Simulation summary

With RPBE//rev-vdW-DF2, we obtain for c-[C(C(CH3)2)CHCHC(CH3)CHCH]* + O* → c-[C(C(CH2)(CH3))CHCHC(CH3)CHCH]* + OH* on Ru(0001) (remark: not checked against measurements) a reaction energy (each species adsorbed separately) of 0.36 eV.